First-principles data

Cu2HfSe2S in P21/m by B1WC -> median optical transition energy 4.659 eV
LuTaO₄ in I4₁/a, no. 88 by GGA-PBEsol -> median optical transition energy 8.445 eV